K3GaSe3 (P21/c)
functional: PBE
distance from potassium to the closest atom in its first coordination shell: 3.279 Å
maximum first-shell bond length around potassium: 4.201 Å

monoclinic K2ClBr (#12)
functional: PBEsol
distance from potassium to the closest atom in its first coordination shell: 3.140 Å
maximum first-shell bond length around potassium: 3.258 Å